Computed values

In4Te2SeS in Pm | RPBE (remark: doubtful: it includes the strain energy of another functional's geometry) | excess enthalpy over a mechanical mixture of Pm In4Se3S and Pm In4Te3S -0.492 meV per atom